DFT results

According to rev-vdW-DF2, the reaction Ni(tmeda)Cl2(g) + 2/7 O2(g) → Ni(s) + 6/7 tmeda(g) + 2/7 HCN(g) + 4/7 CO(g) + 2 HCl(g) (tmeda: tetramethylethylenediamine) (remark: this method missed its lab check, putting depositions too far uphill) has a ΔE$_{elec}$ of reaction of 0.93 eV, a Δ$_r$G at 200 °C, p$_i$ = 1 bar for every gas of -1.28 eV, a Δ$_r$G at 300 °C, p$_i$ = 1 bar for every gas of -1.67 eV and a Δ$_r$G at 400 °C, p$_i$ = 1 bar for every gas of -2.05 eV.

At the optB88-vdW//rev-vdW-DF2 level, tungsten growth via WCl$_5$(gas) + 5/6 (CH$_3$)$_3$CNH$_2$(gas) → W(solid) + 5/6 CH$_3$CCH(gas) + 5/6 HCN(gas) + 5 HCl(gas) (remark: this method missed its lab check, putting depositions too far uphill) shows a ΔE$_{elec}$ of reaction of 5.46 eV, a Δ$_r$G at 200 °C, p$_i$ = 1 bar for every gas of 1.55 eV, a Δ$_r$G at 300 °C, p$_i$ = 1 bar for every gas of 0.87 eV and a Δ$_r$G at 400 °C, p$_i$ = 1 bar for every gas of 0.19 eV.